Computed values

Formula & Case & Method & Remark & Change in electron barrier height on polarisation reversal (pointing away from the electrode minus towards it) [eV] \\
\hline
FE Hf0.5Zr0.5O2(111) (Pca2_1) between (111)-oriented platinum plates with no voltage across them & 6 cation planes thick, ordered alloy, fcc Pt strained to fit the film, abrupt single-domain model, polarization counted from cubic fluorite, with Ta in place of all the outermost cations and 1/2 O added for each outermost cation at its top interface, at the bottom electrode & LDA on r2SCAN+rVV10 geometries & the same calculation in r2SCAN+rVV10 missed its lab check; an electrode reconstructed; includes any change in the interface's bonding & -0.07 \\